First-principles data

Nb2S5 (Fdd2) by sX-LDA → computed VBM–CBM gap 1.12 eV
Rb2Na2MgZn3As4 (Fmm2), at 3 GPa by DFT-LDA → computed VBM–CBM gap 0.41 eV
InVO4 (F-43m), on the lattice of InTaO4 by HSE → computed VBM–CBM gap 4.49 eV
CdHg₅Te₆ (P31m, No. 157) by optB86b-vdW → computed VBM–CBM gap 0.00 eV
Na2LiSb (F-43m) by GW (G0W0 from HSE06) → computed VBM–CBM gap 1.69 eV
CaHe2TiF6 (Fm-3m) by HSE → computed VBM–CBM gap 7.06 eV
Y3LiCu2 (P4/mmm), on the lattice of Y3PdCu2 by HSE12 → computed VBM–CBM gap 0.00 eV
Mg3Se2Te (Imm2) by r2SCAN0 → computed VBM–CBM gap 3.93 eV
Cs₄Sr₄P₂BiAs (I4mm, No. 107) by RS-DDH → computed VBM–CBM gap 1.92 eV
ZrOsIrAl (F4̄3m, No. 216) by sX-LDA → computed VBM–CBM gap 0.33 eV
Co₂C (Pnnm, No. 58) by PBEsol+SOC → computed VBM–CBM gap 0.00 eV
MgTi2O5 (Pmmn) by HSE → computed VBM–CBM gap 4.86 eV; vs expt.: MgTi2O5 (Cmcm): band gap 3.6 eV (298 K)
Sr₂LaSbO₆ (C2/m, No. 12) by GW (G0W0 from HSE06) → computed VBM–CBM gap 6.07 eV
In2Ga2N3Sb (R3m), at 8 GPa by AM05 → computed VBM–CBM gap 0.00 eV
MgIn₂SnO₆ (P3̄m1, No. 164) by DD-RSH-CAM+SOC → computed VBM–CBM gap 2.36 eV
SrCaCdAsSb (Cmc2₁, No. 36), +2% uniaxial strain along [100], other dimensions held by M11 → computed VBM–CBM gap 5.23 eV
CaBiAsO6 (P312), -0.5% biaxial strain in the (11-20) plane by SG4 → computed VBM–CBM gap 1.75 eV
Zr₃Pd₄As₄ (I4̄2m, No. 121), on the lattice of Zr3Pd4Sb4 by HSE → computed VBM–CBM gap 0.77 eV
SrGeF₆ (Fm3̄m, No. 225) by HSE12 → computed VBM–CBM gap 9.32 eV
Zr₄RuPd (P4/mmm, No. 123) by HSE → computed VBM–CBM gap 0.00 eV
KLi₂P (Pmmn, No. 59) by TASK → computed VBM–CBM gap 2.92 eV
ZrTi₂Se₆ (R3̄, No. 148), +4.5% biaxial strain in the (0001) plane by r2SCAN+D3(BJ) (remark: doubtful: the gap is so narrow that the bands may be crossed or inverted) → computed VBM–CBM gap 0.04 eV
In2GaAlAs4 (P-4m2) by r2SCAN0 → computed VBM–CBM gap 2.04 eV
wurtzite CdO (P63mc), +2% uniaxial strain along [1-100], other dimensions held by HSE → computed VBM–CBM gap 0.86 eV; vs expt.: unstrained CdO (Fm-3m): optical gap 2.1 eV (mostly optical gaps, may exceed electronic gap)